1. α-GaN, (Zn<sub>Ga</sub> + Zn<sub>Ga</sub>) complex, charge 0, spin 1, about Cs symmetry, nucleus: Ga with 4 N at 1.92 to 1.95 Å, 3.7 Å from the atom with the most spin, mean of 2 alike: DD-PBE0 on HSE06 geometries (remark: probably depends on the cell's size; the isotropic part lacks core polarization) Fermi contact term for ⁶⁹Ga -22.9 MHz, Ga-69 dipolar hyperfine constant A<sub>dip</sub> (A∥ = A<sub>iso</sub> + 2A_dip) 0.58 MHz
2. Ga1 In1 O4 Zn1 (space group P2/m, #10), (V<sub>O</sub> + V<sub>O</sub>) complex, Ga and Zn ordered in rows, charge +1, spin 1/2, on the O site with 3 In and 1 Zn at a mean 2.12 Å and the O site with 3 In and 1 Zn at a mean 2.12 Å, about C2h symmetry, nucleus: Ga with 5 O at 1.88 to 2.15 Å, 3.62 Å from the atom with the most spin, mean of 4 alike: PBEsol on HSE06 geometries (remark: this charge is never the stable one; the isotropic part lacks core polarization) Fermi contact term for ⁶⁹Ga 48.2 MHz, Ga-69 dipolar hyperfine constant A<sub>dip</sub> (A∥ = A<sub>iso</sub> + 2A_dip) 0.12 MHz
3. β-Ga<sub>2</sub>O<sub>3</sub>, point defect Re<sub>Ga</sub>, charge +1, spin 3/2, on the Ga site with 6 O at a mean 2.00 Å, about Cs symmetry, nucleus: Ga with 4 O at 1.82 to 1.89 Å, 3.37 Å from the atom with the most spin: PBEsol on HSE06 geometries (remark: the isotropic part lacks core polarization) Fermi contact term for ⁶⁹Ga 21.4 MHz, Ga-69 dipolar hyperfine constant A<sub>dip</sub> (A∥ = A<sub>iso</sub> + 2A_dip) 1.17 MHz
4. ZB GaAs, (Be<sub>Ga</sub> + O<sub>As</sub>) complex, charge -1, spin 1/2, about Cs symmetry, nucleus: Ga with 4 As at 2.45 to 2.46 Å, 4.05 Å from the atom with the most spin, mean of 2 alike: DFT-HSE06 (remark: this charge is never the stable one; the isotropic part lacks core polarization) Fermi contact term for ⁶⁹Ga 138 MHz, Ga-69 dipolar hyperfine constant A<sub>dip</sub> (A∥ = A<sub>iso</sub> + 2A_dip) 5.59 MHz
5. zinc-blende GaP (space group F-43m, #216), point defect P<sub>Ga</sub>, charge +1, spin 1/2, about C3v symmetry, nucleus: Ga with 4 P at 2.34 to 2.39 Å, 6.14 Å from the atom with the most spin, mean of 3 alike: DD-PBE0 on HSE06 geometries (remark: the isotropic part lacks core polarization) Fermi contact term for ⁶⁹Ga 45.6 MHz, Ga-69 dipolar hyperfine constant A<sub>dip</sub> (A∥ = A<sub>iso</sub> + 2A_dip) 2.45 MHz
6. theta-Al2O3 (space group C2/m), Ga on Al's site next to Mg on Al's site, charge +1, spin 1, on the Al site with 4 O at a mean 1.77 Å and the Al site with 6 O at a mean 1.93 Å, about C1 symmetry, nucleus: Ga with 4 O at 1.81 to 1.85 Å, part of the defect, 4.24 Å from the atom with the most spin: DD-PBE0 on HSE06 geometries (remark: the isotropic part lacks core polarization) Fermi contact term for ⁶⁹Ga -0.97 MHz, Ga-69 dipolar hyperfine constant A<sub>dip</sub> (A∥ = A<sub>iso</sub> + 2A_dip) 0.14 MHz